DFT results

Q: What does G0W0 from r²SCAN + r²SCAN relaxation energies give for zinc at an interstitial site in α-quartz SiO2 (P3221) (remark: a lower state may be missing; a charge may not be stable; the host's gap may be too narrow; the carriers probably lie mostly on the host's atoms; not converged with the cell's size; not checked against measurements)?
A: The ε(+1/0) − E_v is 5.75 eV.